At the r2SCAN+rVV10 level, a bilayer of GaSe-type Ga2SSe (Se-Ga-Ga-S from the bottom) on ZrS2 in AbC AbbA stacking (stacking sequence read from the bottom up, capital letters denote anions, lattice-matched by strain) (remark: not checked against measurements) shows a vertical distance between the nearest atomic planes of adjacent layers of 3.125 Å, a change in electrostatic potential from the bottom vacuum to the top vacuum of -135.0 mV, an in-plane rigid-layer mode frequency of 17.4 cm-1, a wavenumber of the rigid-layer breathing mode of 33.2 cm-1 and a net number of electrons transferred per unit area from the lower layer to the upper layer of -2.23 ×10¹² cm⁻².

According to rev-vdW-DF2, a stack of two identically oriented MoGe$_{2}$N$_{4}$ monolayers in the AbBcBbA BcCaCcB arrangement (stacking sequence read from the bottom up, capital letters denote anions) (remark: not checked against measurements) has a vertical distance between the nearest atomic planes of adjacent layers of 2.885 Å, a change in electrostatic potential from the bottom vacuum to the top vacuum of 106.9 mV, an in-plane rigid-layer mode frequency of 16.0 cm-1, a wavenumber of the rigid-layer breathing mode of 26.9 cm-1 and an atom-averaged electrostatic potential of the upper layer minus that of the lower layer of 105.8 mV.